Within r2SCAN meta-GGA, a (11-20) thin film of MnFe2Co (~7 Å thick, outermost Mn replaced by Ni) (remark: doubtful) is found to have a work function φ of 4.15 eV.

Within r2SCAN meta-GGA, the (11-20) surface of Fe4Ni3 (space group R3m) (3.7 Å film) is found to have a work function φ of 3.99 eV.